Relaxed structures from a DFT study of Cu on Al's site at the Al core of the 30° Shockley partial in AlAs (F-43m)

They can include metastable forms and reference structures, such as a clean host or a free molecule. Learned potentials proposed many of the starting structures, and made any amorphous part.

The defect in the dipole's cell (Al287As288Cu, charge -2), relaxed in r2SCAN:
576
Lattice="21.4726 -19.6914 0.9582 20.3661 19.6914 -0.876 0 0 16.0645" pbc="T T T"
As 12.51 9.404 -0.373
Al 14.843 10.225 -0.257
Al 28.777 10.245 -0.305
As 17.218 6.134 -0.204
As 24.193 6.133 -0.162
Al 19.541 6.949 -0.166
Al 26.503 6.956 -0.212
As 19.515 9.408 -0.184
As 26.47 9.409 -0.223
Al 21.837 10.227 -0.175
As 14.866 12.693 -0.239
Al 17.198 13.511 -0.162
Al 24.157 13.508 -0.169
As 21.954 2.856 -0.081
Al 17.283 3.675 -0.138
Al 24.261 3.676 -0.097
As 21.839 12.685 -0.144
As 17.251 15.972 -0.085
As 24.181 15.964 -0.093
Al 15.218 0.395 0.015
Al 22.097 0.4 0.042
Al 19.583 16.805 -0.05
Al 26.893 -2.874 0.241
Al 13.014 -2.919 0.259
As 29.336 -6.965 0.393
As 31.677 -3.614 0.39
Al 10.755 -6.304 0.463
Al 31.663 -6.093 0.486
As 10.779 -3.9 0.468
As 8.407 -7.009 0.602
Al 6.125 -2.885 0.73
Al 34.027 -2.813 0.805
As 6.179 -0.423 0.935
As 41.193 -0.42 1.047
Al 3.929 0.428 0.978
Al 38.9 0.414 1.081
As 34.181 -0.362 1.158
As 4.234 2.879 1.214
Al 6.611 3.645 1.3
As 6.657 6.12 1.386
Al 34.529 3.743 1.458
As 34.581 6.194 1.516
As 32.218 3.027 1.636
Al 9.003 6.913 1.552
Al 11.344 10.253 1.612
As 11.441 2.798 1.657
As 13.707 6.127 1.707
Al 29.951 7.02 1.674
As 29.94 9.46 1.689
As 9.602 -0.633 1.775
Al 13.76 3.66 1.778
Al 27.727 3.683 1.849
As 27.663 6.145 1.791
Al 16.035 6.947 1.789
Al 23.031 6.951 1.845
As 16.02 9.41 1.762
As 22.998 9.408 1.83
Al 18.348 10.228 1.82
Al 25.314 10.229 1.793
As 18.359 12.689 1.847
As 25.308 12.682 1.823
As 18.469 2.861 1.893
As 25.422 2.858 1.92
Al 20.782 3.677 1.915
As 20.714 6.135 1.85
Al 20.684 13.51 1.87
As 20.725 15.969 1.947
Al 23.047 16.806 1.932
As 30.056 -0.435 1.975
Al 11.805 0.369 2.008
Al 18.636 0.407 2.043
As 16.349 -0.421 2.058
As 23.249 -0.424 2.074
Al 25.548 0.401 2.053
As 18.733 -16.817 2.189
Al 21.053 -15.987 2.163
As 21.134 -13.525 2.244
As 21.08 -3.693 2.192
Al 16.451 -2.876 2.195
Al 23.394 -2.879 2.199
Al 16.522 -12.69 2.303
Al 23.46 -12.708 2.259
As 16.53 -10.235 2.336
As 23.486 -10.246 2.285
Al 18.843 -9.421 2.287
Al 25.817 -9.439 2.335
As 18.823 -6.965 2.274
As 25.808 -6.977 2.305
Al 14.194 -6.169 2.335
Al 21.137 -6.151 2.257
As 14.164 -3.718 2.274
As 28.091 -3.698 2.288
Al 30.413 -2.837 2.325
Al 32.195 0.669 2.283
Al 28.136 -6.157 2.376
Al 9.595 -3.021 2.422
As 30.495 -10.293 2.471
Al 11.906 -9.471 2.455
As 11.907 -7.042 2.471
As 32.836 -6.957 2.521
Al 7.255 -6.187 2.628
Al 35.177 -6.161 2.718
As 7.264 -3.742 2.696
As 35.229 -3.697 2.793
Al 37.584 -2.886 2.894
Al 7.551 0.333 2.9
As 2.768 -0.421 2.951
Al 0.497 0.422 2.999
As 37.797 -0.431 3.094
Al 35.499 0.377 3.152
As 7.832 2.787 3.294
As 35.655 2.855 3.427
Al 33.431 7.014 3.544
Al 10.201 3.57 3.612
As 10.183 6.065 3.586
As 12.513 9.41 3.643
Al 31.146 3.83 3.686
As 31.104 6.263 3.678
Al 12.509 6.93 3.693
Al 28.781 10.257 3.712
As 14.963 2.857 3.824
As 17.219 6.137 3.812
Al 19.541 6.952 3.85
Al 26.505 6.963 3.801
As 19.517 9.411 3.831
As 26.474 9.418 3.794
Al 14.847 10.228 3.76
Al 21.839 10.231 3.84
As 14.87 12.695 3.778
Al 24.162 13.516 3.842
As 21.953 2.858 3.938
As 28.892 2.863 3.855
Al 17.28 3.677 3.881
Al 24.261 3.678 3.919
As 24.195 6.137 3.856
As 21.844 12.689 3.869
Al 17.204 13.509 3.86
As 17.259 15.97 3.943
As 24.198 15.972 3.91
Al 15.156 0.402 4.035
Al 29.004 0.387 4.024
Al 19.594 16.804 3.974
As 12.88 -0.436 4.085
As 19.786 -0.415 4.077
As 26.702 -0.422 4.088
Al 22.088 0.402 4.069
As 22.206 -16.809 4.16
Al 17.591 -15.993 4.216
Al 24.547 -15.985 4.181
As 17.602 -3.688 4.219
As 24.578 -3.698 4.227
Al 19.908 -2.871 4.189
As 17.666 -13.529 4.295
As 24.623 -13.523 4.265
Al 19.982 -12.706 4.262
Al 26.967 -12.729 4.34
As 20.002 -10.245 4.291
Al 22.322 -9.428 4.291
As 15.348 -6.964 4.347
As 22.309 -6.968 4.272
Al 24.632 -6.156 4.299
Al 17.656 -6.144 4.281
Al 12.98 -2.892 4.263
Al 26.9 -2.873 4.264
As 26.997 -10.256 4.353
Al 15.371 -9.416 4.353
As 29.344 -6.958 4.406
As 31.701 -3.595 4.397
As 13.062 -10.234 4.461
Al 29.332 -9.438 4.456
Al 10.732 -6.204 4.465
Al 31.673 -6.088 4.496
As 10.716 -3.773 4.452
As 8.41 -6.992 4.617
Al 6.146 -2.867 4.736
Al 34.082 -2.86 4.808
As 6.23 -0.408 4.861
Al 3.966 0.423 4.942
Al 32.284 0.672 4.885
As 41.22 -0.423 5.094
Al 38.931 0.413 5.134
As 34.424 -0.446 5.206
As 4.247 2.877 5.215
Al 6.63 3.632 5.294
As 6.664 6.113 5.387
Al 34.572 3.765 5.459
As 34.598 6.209 5.526
Al 9.007 6.915 5.563
Al 11.345 10.255 5.628
As 9.456 -0.55 5.739
As 11.436 2.807 5.683
As 32.289 3 5.67
As 13.707 6.13 5.726
Al 29.957 7.027 5.704
As 29.94 9.471 5.713
Al 13.749 3.663 5.801
Al 27.727 3.693 5.847
As 27.666 6.153 5.806
Al 16.035 6.948 5.806
As 16.024 9.411 5.778
As 22.997 9.412 5.846
Al 18.352 10.228 5.836
Al 25.312 10.235 5.809
As 25.306 12.688 5.837
As 18.461 2.863 5.913
As 25.427 2.861 5.935
Al 20.776 3.677 5.932
As 20.711 6.136 5.867
Al 23.027 6.954 5.86
As 18.37 12.689 5.865
Al 20.696 13.514 5.887
Al 23.078 16.811 5.945
As 30.305 -0.356 6.032
As 20.75 15.973 5.964
As 16.292 -0.411 6.084
As 23.262 -0.42 6.094
Al 11.635 0.356 6.056
Al 18.596 0.407 6.063
Al 25.564 0.405 6.081
As 18.743 -16.816 6.207
Al 21.064 -15.986 6.18
As 21.084 -3.689 6.208
Al 16.419 -2.866 6.215
Al 23.4 -2.876 6.217
As 21.14 -13.524 6.261
Al 16.538 -12.68 6.318
Al 23.467 -12.705 6.275
As 16.536 -10.227 6.35
As 23.495 -10.241 6.301
Al 18.849 -9.415 6.303
Al 25.826 -9.429 6.348
As 18.826 -6.96 6.288
As 25.824 -6.963 6.319
Al 21.141 -6.146 6.273
As 14.121 -3.688 6.295
As 28.129 -3.672 6.299
Al 30.455 -2.799 6.337
Al 14.172 -6.141 6.354
Al 28.155 -6.139 6.389
Al 9.542 -2.851 6.437
As 30.496 -10.29 6.485
Al 11.889 -9.41 6.475
As 11.866 -6.961 6.493
As 32.836 -6.953 6.537
Al 7.25 -6.171 6.639
Al 35.183 -6.174 6.744
As 7.262 -3.734 6.705
As 35.236 -3.711 6.827
Al 37.588 -2.887 6.922
Al 7.542 0.372 6.87
As 2.86 -0.416 6.967
Al 0.572 0.418 7.023
As 37.799 -0.428 7.145
Al 35.527 0.45 7.2
As 7.808 2.82 7.319
As 35.679 2.899 7.449
Al 10.181 3.583 7.621
As 10.179 6.075 7.604
Al 33.436 7.014 7.551
Al 31.135 3.766 7.683
As 31.123 6.213 7.689
Al 12.507 6.931 7.71
As 12.514 9.411 7.66
Al 28.777 10.278 7.728
As 14.949 2.857 7.845
As 17.214 6.136 7.831
Al 26.503 6.967 7.817
As 19.517 9.412 7.849
As 26.474 9.424 7.808
Al 14.85 10.221 7.778
As 14.877 12.685 7.799
As 28.873 2.89 7.873
Al 17.269 3.675 7.901
Al 24.26 3.683 7.932
As 24.193 6.141 7.87
Al 19.537 6.952 7.867
Al 21.839 10.234 7.858
As 21.849 12.694 7.889
Al 17.209 13.506 7.876
Al 24.17 13.522 7.862
As 24.213 15.98 7.937
Al 29.084 0.445 8.008
As 21.952 2.86 7.951
As 17.273 15.966 7.96
Al 19.609 16.802 7.988
As 12.781 -0.419 8.133
As 19.781 -0.415 8.079
As 26.781 -0.411 8.092
Al 15.083 0.401 8.072
Al 22.085 0.403 8.078
As 22.224 -16.81 8.174
Al 17.624 -15.98 8.239
Al 24.564 -15.99 8.188
As 17.594 -3.688 8.225
As 24.598 -3.688 8.24
Al 19.901 -2.87 8.199
As 17.677 -13.519 8.312
As 24.631 -13.526 8.279
Al 19.993 -12.7 8.279
Al 26.973 -12.726 8.342
As 20.01 -10.239 8.306
Al 22.331 -9.422 8.306
As 22.319 -6.962 8.285
Al 17.652 -6.143 8.291
Al 24.643 -6.149 8.313
Al 12.934 -2.866 8.298
Al 26.925 -2.868 8.278
As 26.998 -10.254 8.364
Al 15.369 -9.413 8.364
As 15.342 -6.96 8.352
As 29.343 -6.956 8.423
As 31.689 -3.605 8.422
As 13.057 -10.228 8.458
Al 29.333 -9.438 8.471
Al 10.692 -6.103 8.503
Al 31.672 -6.098 8.518
As 10.632 -3.645 8.508
As 8.399 -6.97 8.635
Al 6.171 -2.877 8.755
Al 34.056 -2.885 8.83
As 6.354 -0.418 8.891
Al 4.06 0.415 8.977
As 41.261 -0.426 9.099
Al 38.978 0.418 9.149
As 34.337 -0.426 9.168
As 4.252 2.876 9.234
Al 6.612 3.674 9.305
As 6.658 6.143 9.403
Al 34.602 3.765 9.5
As 34.594 6.209 9.539
Al 9.005 6.923 9.581
Al 11.345 10.255 9.646
As 11.403 2.791 9.698
As 32.276 3.048 9.723
As 13.698 6.118 9.745
Al 29.956 7.025 9.703
As 29.939 9.469 9.713
Al 32.31 0.662 9.822
Al 13.728 3.646 9.82
As 27.664 6.155 9.818
Al 16.027 6.942 9.826
As 16.019 9.407 9.8
Al 25.313 10.237 9.826
As 18.459 2.861 9.926
As 25.423 2.861 9.945
Al 20.774 3.677 9.945
Al 27.718 3.697 9.89
As 20.71 6.136 9.882
Al 23.026 6.955 9.877
As 22.998 9.412 9.862
Al 18.348 10.227 9.855
As 18.366 12.689 9.886
As 25.31 12.691 9.859
Al 20.693 13.514 9.906
As 20.748 15.974 9.987
Al 23.077 16.813 9.967
As 16.298 -0.417 10.079
As 23.279 -0.419 10.088
As 30.191 -0.402 10.118
Al 18.597 0.404 10.063
Al 25.588 0.405 10.082
As 18.76 -16.811 10.231
Al 21.08 -15.986 10.198
As 21.088 -3.689 10.213
Al 16.415 -2.87 10.223
Al 23.404 -2.874 10.227
Al 11.588 0.349 10.164
As 21.148 -13.523 10.277
Al 16.539 -12.681 10.335
Al 23.473 -12.705 10.289
As 23.497 -10.242 10.317
Al 18.85 -9.416 10.316
As 18.828 -6.96 10.296
As 25.822 -6.966 10.336
Al 21.143 -6.146 10.284
As 14.116 -3.696 10.299
As 28.123 -3.676 10.326
As 16.536 -10.229 10.358
Al 25.827 -9.432 10.363
Al 14.172 -6.145 10.363
Al 28.152 -6.144 10.411
Al 30.465 -2.858 10.399
As 30.496 -10.285 10.503
Al 11.887 -9.41 10.472
As 11.863 -6.96 10.48
As 32.835 -6.955 10.558
Al 9.558 -2.844 10.627
Al 7.254 -6.167 10.669
As 7.268 -3.727 10.746
Al 35.181 -6.172 10.754
As 35.233 -3.714 10.837
Al 37.584 -2.891 10.929
As 2.871 -0.412 10.976
Al 0.572 0.414 11.043
Al 7.487 0.403 10.959
As 37.805 -0.432 11.119
Al 35.528 0.418 11.237
As 9.643 -0.524 11.266
As 7.767 2.855 11.329
As 35.676 2.884 11.484
Al 10.153 3.572 11.635
As 10.172 6.067 11.623
Al 33.433 7.014 11.568
As 31.108 6.251 11.694
Al 12.501 6.924 11.728
As 12.51 9.407 11.678
Al 28.78 10.254 11.742
Al 31.117 3.816 11.788
As 17.214 6.132 11.847
Al 26.502 6.965 11.833
As 26.472 9.419 11.823
Al 14.843 10.228 11.797
As 14.865 12.697 11.82
As 14.953 2.842 11.859
As 28.864 2.878 11.893
Al 17.27 3.673 11.916
Al 24.256 3.679 11.946
As 24.193 6.137 11.883
Al 19.537 6.949 11.884
As 19.515 9.408 11.865
Al 21.837 10.23 11.874
As 21.844 12.688 11.906
Al 17.199 13.512 11.894
Al 24.163 13.516 11.881
As 21.95 2.857 11.961
As 17.253 15.974 11.982
As 24.201 15.974 11.96
Al 19.59 16.805 12.005
As 19.793 -0.417 12.075
As 26.746 -0.414 12.109
Al 15.166 0.388 12.103
Al 22.092 0.401 12.073
As 22.223 -16.813 12.198
Al 24.561 -15.994 12.208
As 17.603 -3.693 12.228
Al 19.908 -2.872 12.207
As 12.894 -0.443 12.169
Al 29.055 0.427 12.166
Al 17.613 -15.983 12.258
As 17.676 -13.52 12.329
As 24.629 -13.529 12.296
Al 19.991 -12.702 12.293
As 20.007 -10.241 12.32
Al 22.328 -9.426 12.321
As 22.313 -6.965 12.299
Al 24.637 -6.154 12.33
Al 17.658 -6.147 12.301
As 24.588 -3.694 12.254
Al 12.976 -2.892 12.33
Al 26.911 -2.868 12.306
Al 26.967 -12.722 12.364
As 26.994 -10.253 12.385
Al 15.372 -9.418 12.375
As 15.35 -6.969 12.356
As 29.338 -6.962 12.443
As 13.061 -10.235 12.451
Al 29.33 -9.439 12.489
Al 10.731 -6.205 12.542
Al 31.666 -6.095 12.538
As 31.695 -3.616 12.463
As 10.707 -3.777 12.574
As 8.407 -6.995 12.653
Al 6.152 -2.875 12.779
Al 34.065 -2.822 12.831
As 6.272 -0.412 12.946
Al 3.999 0.419 13.025
As 34.226 -0.4 13.092
As 41.212 -0.42 13.109
Al 38.908 0.407 13.176
As 4.237 2.879 13.263
Al 6.597 3.678 13.33
As 6.652 6.144 13.428
Al 34.515 3.778 13.506
Cu 32.236 0.672 13.557
As 34.597 6.222 13.552
Al 9.002 6.92 13.598
As 11.387 2.757 13.708
As 32.262 2.98 13.7
Al 29.956 7.016 13.731
As 29.94 9.456 13.734
Al 11.343 10.255 13.662
Al 13.725 3.622 13.831
As 13.69 6.1 13.759
As 27.659 6.155 13.834
Al 16.021 6.932 13.839
As 16.015 9.399 13.813
Al 25.311 10.223 13.843
As 18.471 2.861 13.939
Al 27.705 3.697 13.896
As 20.713 6.134 13.898
Al 23.029 6.949 13.892
As 22.995 9.405 13.878
Al 18.344 10.221 13.869
As 18.361 12.683 13.898
As 25.3 12.674 13.875
Al 20.686 13.508 13.92
As 25.41 2.857 13.96
Al 20.783 3.677 13.961
As 20.733 15.968 13.998
Al 23.055 16.808 13.983
As 16.378 -0.428 14.097
As 23.244 -0.425 14.101
As 30.258 -0.39 14.13
Al 11.603 0.312 14.143
Al 18.654 0.407 14.082
Al 25.542 0.397 14.087
Al 21.064 -15.991 14.216
As 21.081 -3.692 14.229
Al 16.453 -2.882 14.24
Al 23.396 -2.879 14.24
As 18.743 -16.821 14.25
As 21.138 -13.528 14.294
Al 16.534 -12.676 14.349
Al 23.464 -12.711 14.306
As 23.487 -10.249 14.333
Al 18.848 -9.415 14.331
As 18.825 -6.96 14.312
Al 21.139 -6.148 14.3
As 14.165 -3.727 14.314
As 28.103 -3.699 14.34
As 16.536 -10.224 14.375
Al 25.818 -9.441 14.384
As 25.809 -6.979 14.354
Al 14.197 -6.176 14.38
Al 28.136 -6.155 14.427
Al 30.416 -2.799 14.391
As 30.494 -10.288 14.521
Al 11.907 -9.478 14.49
As 11.911 -7.05 14.498
As 32.832 -6.957 14.575
Al 9.562 -3.025 14.638
Al 7.246 -6.202 14.68
Al 35.167 -6.147 14.776
As 7.239 -3.762 14.762
As 35.204 -3.681 14.862
Al 37.553 -2.867 14.947
As 2.812 -0.418 15
Al 0.531 0.418 15.049
Al 7.347 0.404 15.025
As 37.672 -0.403 15.148
Al 35.333 0.436 15.169
As 9.537 -0.625 15.255
As 7.773 2.837 15.348
As 35.635 2.887 15.476
As 10.172 6.061 15.637
Al 33.427 6.991 15.586
Al 10.169 3.567 15.655
Al 31.116 3.775 15.678
As 31.104 6.224 15.723
Al 12.502 6.922 15.74
As 14.967 2.846 15.869
As 28.851 2.875 15.893
Al 28.974 0.41 16
As 12.965 -0.464 16.1
As 19.802 -0.419 16.114
As 26.681 -0.425 16.116
As 22.212 -16.812 16.215
Al 24.549 -15.987 16.232
Al 19.916 -2.874 16.231
Al 17.579 -15.992 16.267
As 17.662 -13.527 16.344
As 24.623 -13.525 16.315
Al 19.978 -12.707 16.309
As 19.999 -10.245 16.338
Al 22.32 -9.43 16.338
As 22.304 -6.97 16.318
Al 17.663 -6.152 16.325
Al 24.627 -6.16 16.346
As 17.614 -3.697 16.258
As 24.572 -3.701 16.272
Al 26.965 -12.729 16.392
As 26.992 -10.259 16.405
Al 15.372 -9.429 16.397
As 15.358 -6.978 16.386
As 13.066 -10.258 16.491
Al 29.328 -9.441 16.506
